vacancy-compensated Li-doped wurtzite ZnO (Li on 4.17% of cation sites, vacancies on 2.08% of O sites), 0 GPa, Zn₄₆Li₂O₄₇ quasirandom supercell, single configuration by HSE06 hybrid DFT (remark: not checked against measurements) => κ_⊥ (static, perpendicular to c, fixed strain) 7.93, static dielectric tensor component ε_33 at fixed strain 8.97